Computed values

(010)-oriented CdSe6Sn5 surface [C2/m], thickness t = 18.8 Å
functional: DFT (PBEsol)
surface energy: 0.38 J/m2